Simulation summary

## wurtzite GaN (space group P63mc), interstitial Ir, charge +2, spin 1/2, about Cs symmetry, nucleus: Ga with 4 N at 1.92 to 1.96 Å, 5.45 Å from the atom with the most spin
HSE06 results
remark: this charge is never the stable one; the isotropic part lacks core polarization
A_iso(⁶⁹Ga): 4.31 MHz
axial hyperfine coupling constant b of ⁶⁹Ga (with A∥ = a + 2b): 1.94 MHz